With r2SCAN0, we obtain for the barium silver hafnium oxide Ba16AgHf3O24 in P-1, triclinic an energy of formation of -2.9 eV/atom.
With DFT-r2SCAN, we obtain for the Co-Pt compound Co4Pt in I4/m, tetragonal a bulk modulus of 206 GPa.